{"compound": "Zn2SeTe", "space_group": "R3m", "system": "-1% uniaxial strain along [0001]", "method": "CHGNet 0.3.0 (machine-learned potential)", "energy relative to the unstrained cell [meV/atom]": 0.307, "uniaxial stress, positive in tension [GPa]": -0.343}
{"compound": "WS2", "space_group": "P63/mmc", "system": "-1.2% biaxial strain in the (0001) plane", "method": "DFT-LDA", "energy relative to the unstrained cell [meV/atom]": 4.901, "mean in-plane stress, positive in tension [GPa]": -3.933}